Compound & Symmetry & Method & Shortest distance from Pd to its first shell of neighbours [Å] & Longest distance from Pd to its first shell of neighbours [Å] \\
\hline
monoclinic PdNi$_3$Si$_4$ & Pm & DFT (PBEsol) & 2.359 & 2.737 \\
monoclinic PdAg$_2$Cu$_3$Sn$_2$ & Pm & DFT (PBE) & 2.767 & 3.039 \\
VPd3Ni2SiGe2 & Pm & DFT (PBEsol) & 2.488 & 3.178 \\
monoclinic ordered PdGe$_{0.5}$Si$_{0.5}$ & P2$_1$/m & r2SCAN meta-GGA & 2.425 & 3.097 \\